Computed values

1. Cd5S2SeTe2 (Cm), (010) surface, 8.7 Å film: MACE-MPA-0 (machine-learned potential) surface energy 0.20 J/m2
2. Nb-V-Rh-In compound Nb3VRh4In2 (Amm2, no. 38): HISS (remark: doubtful: the average over energy may be far from the value at the Fermi level itself, and can even change the other way) density of states within about 0.4 eV of the Fermi level 0.385 states/eV per atom
3. W-Ni-Cu compound WNi2Cu (P4/mmm, no. 123): r²SCAN energy of formation 0.05 eV/atom
4. CoCu2Ba2O2Se2 (I4/mmm, no. 139): PBEsol volume 17.5 Å³/atom
5. Ba-Ca-Pb compound BaCaPb (P4/nmm, no. 129), (001) face, d_slab = 8.4 Å: PBEsol ionization energy 2.16 eV
6. potassium hafnium telluride KHfTe2 (R3m, no. 160): HSE06 density of states within about 0.4 eV of the Fermi level 0.388 states/eV per atom
7. gallium aluminum antimonide Ga2AlSb3 (Pmm2, no. 25), In(Ga) center (site 2 of 3), 1 out of 8: PBEsol+D3(BJ) (remark: doubtful: it includes the strain energy of another functional's geometry) substitution energy 0.24 eV
8. tantalum tungsten titanium carbide Ta2WTiC4 (I-4m2, no. 119), (100) face, d_slab = 4.4 Å: HSE06 (remark: doubtful: it includes the strain energy of another functional's geometry) surface energy 1.73 J/m2
9. rubidium nickel chloride Rb2NiCl5 (I4mm, no. 107), (100) face, d_slab = 7.0 Å: LDA net moment 0.12 μB/atom
10. ZnHfN2 (I-42d), neutral Hf-on-Zn antisite, 32-atom cell: HSE06 (remark: doubtful: the moment doesn't fit the electron count, so bands are partly filled on this k-mesh) computed widest gap near the Fermi level 2.595 eV, computed gap between filled and empty levels 0.000 eV, net spin moment of the cell 1.75 μB, largest spin moment on one atom 0.127 μB
11. Mg-Zr compound Mg4Zr5 (I4/mmm, no. 139), (100) face, d_slab = 9.4 Å: HSE06 (remark: doubtful: it includes the strain energy of another functional's geometry) surface energy 1.52 J/m2
12. Zr-Ti-Pd-In compound ZrTiPdIn (P4mm, no. 99), (110) face, d_slab = 10.6 Å: HSE06 (remark: doubtful: it includes the strain energy of another functional's geometry) surface energy 1.36 J/m2
13. Ca-Mg-Ni-In compound CaMgNi2In4 (Amm2, no. 38), Ba(Ca) center, 1 out of 4: HISS density of states within about 0.4 eV of the Fermi level 0.276 states/eV per atom
14. CaB2H8 (P4_2/m, no. 84), Li(i)^{0} center, vs. pure elements, 44 atoms/cell: PBEsol defect formation energy 0.83 eV
15. alpha-MoNiO4, Ta(Mo) center (site 1 of 2), 1 out of 4: WC net spin moment of the cell 7 μB, largest spin moment on one atom 1.533 μB
16. gold thallium antimonide AuTlSb (Pna2_1, no. 33), V(Tl)^{0} center (site 2 of 2), vs. pure elements, 24 atoms/cell: PBEsol defect formation energy 0.77 eV